Calculated properties

| crystal | symmetry | case | method | remark | result |
|---|---|---|---|---|---|
| zincblende Ge0.5Si0.5 | F-43m | Pt(i) center, ordered structure, neutral charge state | HSE06 (partly with r²SCAN force constants) + T-matrix and Boltzmann transport | the same calculation in r2SCAN missed its lab check; may not be converged in the phonon mesh; from a small supercell, whose images affect the defect strongly; the real, disordered material conducts heat much less well; rough, as an atom is too loosely held to be harmonic | lattice thermal conductivity at 300 K (1e17 defects/cm³) 130 W/(m K); lattice thermal conductivity at 300 K (1e18 defects/cm³) 115 W/(m K); lattice thermal conductivity at 300 K (1e19 defects/cm³) 75.9 W/(m K); lattice thermal conductivity at 300 K (1e20 defects/cm³) 29.3 W/(m K) |
| amorphous InGaZnO4 | - | O atom (bonded to 2 Ga and 1 Zn; to 1 In, 2 Ga and 1 Zn without the defect; 2.75 Å from the defect) at an O vacancy holding one H (charge -1; as H on metal; the missing O was bonded to 1 In, 1 Ga and 1 Zn; nearest metals Zn at 1.7 Å, In at 1.9 Å, Ga at 2.3 Å, Ga at 2.6 Å and Ga at 3.1 Å) | DFT (r2SCAN) | such values missed their lab check; a learned potential made the glass; it may ionize in a larger cell; metals trap two of the electrons, and in HSE06 such forms are almost never as stable as charge +1 | quadrupole coupling C_Q of ¹⁷O -3.77 MHz; field-gradient asymmetry η 0.59 |
| polar orthorhombic (Pca21) Hf0.5Zr0.5O2 with La on 6.25% of the cation sites and H on 3.12% of the anion sites | - | stress-free, one quasi-random Hf15Zr15La2O62H2 cell | HSE06 on r²SCAN+rVV10 geometries | not checked against measurements | computed band gap (counting any defect levels) 5.54 eV |
| cubic yttria | Ia-3 | F(O)-Hf(Y), charge -1, spin 1/2, on the Y site with 6 O at a mean 2.28 Å, about C1 symmetry, nucleus: Y with 6 O at 2.23 to 2.36 Å, 3.76 Å from the atom with the most spin | r²SCAN on HSE06 geometries | - | net spin on the atom (in its Voronoi cell) 0.115 electrons |
| Co(CO)3(NO)* → Co(CO)3* + NO* on Cl-precovered, Si-terminated CoSi2(111) (8.1 Cl/nm²) | - | surface cell area 1.12 nm² | optB88-vdW//rev-vdW-DF2 | the same calculation in rev-vdW-DF2 missed its lab check on clean surfaces' barriers; the surface itself rearranges; only an estimate, as no saddle converged | activation barrier from the adsorbed reactant 2.41 eV; energy of the transition state relative to the gas-phase reactant 1.98 eV |
| reaction Ir(EtCp)(CO)2* → Ir(CO)2* + (EtCp)* on Ir(111) precovered with 5.6 CO per nm² | - | surface cell area 1.61 nm² | r²SCAN+rVV10//rev-vdW-DF2 | the same calculation in rev-vdW-DF2 missed its lab check on clean surfaces' barriers; it binds differently on the clean surface | energy of the transition state less that on the clean surface, both relative to the gas 0.80 eV |
| the reaction cyclo[CH2CH2CH2CH2CH2]* → cyclo[CH2CH2CH2CH2CH]* + H* on Al-terminated D023-ZrAl3(110) | - | - | harmonic transition-state theory on rev-vdW-DF2 | this method missed its lab check on barriers | log10 of the forward rate constant in s⁻¹ (200 °C) -0.3; log10 of the forward rate constant in s⁻¹ (300 °C) 1.8; log10 of the forward rate constant in s⁻¹ (400 °C) 3.3; log10 of the backward rate constant in s⁻¹ (300 °C, per site at unit coverages) 3.3; log10 of the reaction probability per collision from the gas (300 °C) -10.5 |
| Pca2₁ ZrO2 with 12.5% Gd on cation sites and 6.25% F on anion sites | - | 0 GPa, one Zr28Gd4O60F4 quasirandom supercell, spatially uniform +P to −P switching, tetragonal pathway | DFT (PBEsol) | the same calculation in r2SCAN+rVV10 missed its lab check; the tetragonal structure is distorted; real films switch at far lower fields | intrinsic coercive field from the path's steepest slope (forward) 13.1 MV/cm; intrinsic coercive field from the path's steepest slope (backward) 7.8 MV/cm |